DFT results

## BaLu2Se4 (space group Pnma)
r2SCAN+rVV10 results
Ba 5p PDOS per atom integrated over occupied states: 6.0
normalized first moment of the occupied Ba 5p projected density of states about the VBM: -12.54 eV
Lu 5d PDOS per atom integrated over occupied states: 1.8
Lu 4f PDOS per atom integrated over occupied states: 14
normalized first moment of the occupied Lu 4f projected density of states about the VBM: -4.37 eV
Se 4p PDOS per atom integrated over occupied states: 4.9

## AgAs₂CuLa₂O₂ (space group #115)
r2SCAN results
real part of the dielectric constant at a wavelength of 633 nm: 7.8
imaginary part of the dielectric constant at a wavelength of 633 nm: 1.7

## Al₅FeNi (space group #38)
r2SCAN results
Fe 3d PDOS per atom integrated over occupied states: 7.3
occupied Fe 3d band centre relative to EF: -1.52 eV
Ni 3d PDOS per atom integrated over occupied states: 8.9
occupied Ni 3d band centre relative to EF: -2.64 eV
Al 3p PDOS per atom integrated over occupied states: 2.2
occupied Al 3p band centre relative to EF: -4.31 eV

## Ga₅Ir₄Ni (space group #123)
r2SCAN results
modulus of rigidity: 51.2 GPa
Young's modulus of elasticity: 143 GPa
Poisson ratio: 0.40
density ρ: 14.5 g/cm³
bulk modulus −V(∂P/∂V): 228 GPa
Ranganathan–Ostoja-Starzewski anisotropy index: 4.6

## Ni₃TiZn₂ (space group #164)
r2SCAN results
formation energy from the elements: -0.34 eV/atom

## PdPtAgSb (space group F-43m)
r2SCAN results
K0: 147 GPa

## Ge₃Lu₃Ru₂ (space group #63)
r2SCAN results
perceptual lightness L*: 72
CIELAB a*: 2
yellowness (b*): 0.00
CIELAB chroma: 2

## Ag2Nb3AsS6 (space group Amm2)
r2SCAN results
σ_abs/V for a small spherical nanoparticle in water at λ = 400–700 nm: 8.0 μm²/μm³
σ_abs/V for a small spherical nanoparticle in water at λ = 700–1350 nm: 5.3 μm²/μm³

## NbRu₆Zr₅ (space group #71)
r2SCAN results
average net Bader charge per Zr atom: 1.55 e
average net Bader charge per Nb atom: 1.11 e
average net Bader charge per Ru atom: -1.48 e

## BiO₃Sr (space group #15)
r2SCAN results
mh* along b: 0.77 m0
hole mass 6° off [101]: 0.95 m0
hole mass 7° off [101̄]: 3.4 m0

## Fe2V2O7 (space group C2/m)
r2SCAN+U results
TN: 21 K
magnetic ordering temperature in the mean-field approximation: 34 K
paramagnetic Curie–Weiss temperature: 23 K
bandwidth of spin-wave excitations: 8.0 meV
maximum magnon velocity v_max: 0.82 km s⁻¹
minimum spin-wave velocity: 0.49 km s⁻¹

## C8H15N3O2S (space group P-1)
r2SCAN+rVV10 results
energy above the convex hull: 114 meV atom⁻¹
E_coh: 4.44 eV/atom
density ρ: 1.44 g/cm³